We ran HSE06-D3(BJ)//r2SCAN+rVV10 with a ωB97M-V cluster correction on the etch step (*O)SiCl3 + Cl2(g) → *OCl + SiCl4(g) (Cl2 breaking the last Si-O back bond; once the site has reacted with 2 HCl) on α-cristobalite SiO2(101) with 4.9 Cl per nm² (1.63 nm² cell) (remark: r2SCAN+rVV10 missed its lab check on barriers; a lower path may exist) and found that its activation energy from the adsorbed state is 3.39 eV, its transition-state energy minus the sum of the isolated reactant energies is 3.11 eV, its activation energy of the reverse reaction starting from the adsorbed products is 1.96 eV and its overall activation energy (maximum energy rise from any state to any later state, desorption included) is 3.39 eV.
We ran r2SCAN+rVV10 on the etch step *HfF5 + HF(g) → *HfF5-F + H (on 1 O) (HF splitting its H-F bond) on F-covered amorphous HfO2 (6.7 F atoms/nm²) (at a site where one Hf atom starts bonded to F at 1.89, F at 2.06, F at 2.09, F at 2.15, F at 2.16, O at 1.96 Å, 1.19 nm² cell) (remark: not checked against measurements; one patch of a glass that a learned potential made; one site of one small amorphous model; the surface is metastable, as it has a lower form) and found that its activation energy from the adsorbed state is 0.23 eV, its relative energy of the transition state, with the separated reactants as zero is -0.33 eV and its activation energy of the reverse reaction is 0.25 eV.
We ran HSE06-D3(BJ)//r2SCAN+rVV10 with a CCSD(T) cluster correction on the etch step (*Ge)2(*GeH)Ge(SH) + HF(g) → (*Ge)2(*GeH)GeF + H2S(g) (HF replacing SH) on (100) face of germanium in the 2×1 reconstruction, with each dimer passivated by one SH and one H and SH confined to one side of the row (the Ge whose 2.27 Å bond is severed, initially bonded to S (2.27 Å) and Ge (2.45, 2.46, 2.51 Å), simulation cell of 1.28 nm²) (remark: r2SCAN+rVV10 missed its lab check on barriers) and found that its activation energy from the adsorbed state is 1.47 eV, its transition-state energy minus the sum of the isolated reactant energies is 1.11 eV and its activation energy of the reverse reaction starting from the adsorbed products is 1.13 eV.
We ran HSE06-D3(BJ)//r2SCAN+rVV10 with a ωB97M-V cluster correction on the reaction O-H* + O-InMe2* → (O)2InMe* + CH4 (later ligand exchange; following O-H* + InMe3 → O-InMe2* + CH4; the grafted In is bonded to one O and one OH of the surface) on Si(100)-2×1 slab with one OH on every dimer atom on one side of the row and one H on every dimer atom on the other (A_cell = 1.18 nm²) (remark: r2SCAN+rVV10 missed its lab check on barriers) and found that its energy barrier is 1.28 eV and its reverse barrier height measured from the adsorbed product state is 1.42 eV.
When the etch step (*C)2CH2 + H(g) → (*C)CH3 + *C• (H• breaking the C-C back bond; once the site has reacted with 1 H2) on diamond(111) with every top-layer C capped by a single H (0.88 nm² slab cell) is calculated with ωB97M-V//r2SCAN+rVV10 with a CCSD(T) cluster correction (remark: this method missed its lab check on barriers; semilocal DFT tends to lower or remove radicals' barriers), the activation energy from the adsorbed state is 1.11 eV, the relative energy of the transition state, with the separated reactants as zero is 1.17 eV and the overall barrier (largest rise from any state to a later one) is 1.17 eV.
When the reaction Al-N-H* + AlCl3 → Al-N-AlCl2* + HCl (next cycle's ligand exchange; following N-H* + AlMe3 → N-AlMe2* + CH4 and then N-AlMe2* + NH3 → N-AlMe(NH2)* + CH4 and then N-AlMe(NH2)* + NH3 → N-Al(NH2)2* + CH4; the grafted Al is bonded to one N and two NH2 of the surface) on (0001)-oriented beta-Si3N4 with surface concentrations of 6.0 NH2/nm2 and 6.0 NH/nm2 (A_cell = 1.50 nm²) is calculated with RPBE//r2SCAN+rVV10 (remark: r2SCAN+rVV10 missed its lab check on barriers), the activation energy from the adsorbed state is 1.01 eV, the energy of the activated complex with the isolated reactants taken as zero is -0.86 eV, the reverse barrier, transition-state energy minus that of an intermediate is 0.17 eV and the overall activation energy (maximum energy increase from any state to any later state, including desorption) is 1.36 eV.
When the reaction O-SiMe2(NMe2)* + H2O → O-SiMe2(OH)* + HNMe2 (co-reactant's ligand exchange; following O-H* + SiMe2(NMe2)2 → O-SiMe2(NMe2)* + HNMe2; the grafted Si is bonded to one O of the surface) on amorphous InGaZnO4 with 6.9 OH per nm² (1.16 nm² cell) is calculated with HSE06-D3(BJ)//r2SCAN+rVV10 (remark: r2SCAN+rVV10 missed its lab check on barriers; a higher saddle may lie on the way; one patch of a glass that a learned potential made), the ΔE‡ from an intermediate is 1.04 eV, the energy of the activated complex with the isolated reactants taken as zero is 0.35 eV and the reverse barrier, transition-state energy minus that of an intermediate is 0.17 eV.
We ran RPBE//r2SCAN+rVV10 on the reaction BCl2* → BCl* + Cl* (decomposition of an adsorbed fragment; the group's Cl moves to a surface Si atom that is two bonds from its site, and its B atom bonds to a surface Ge atom that is two bonds from its site) at the two atoms of one dimer (Si-BCl2 and Si-Cl) on otherwise clean Si0.5Ge0.5(001)-2×1, strained to the lattice of Si (−2.0%) (2.36 nm² cell) (remark: r2SCAN+rVV10 missed its lab check on barriers; a state with two lone dangling bonds may have a lower, spin-polarized form; may be too high, as neighbouring dimers tilt alike at a saddle; one random arrangement of the alloy; the saddle covers only part of the step) and found that its energy barrier is 0.71 eV and its activation energy of the reverse reaction is 0.11 eV.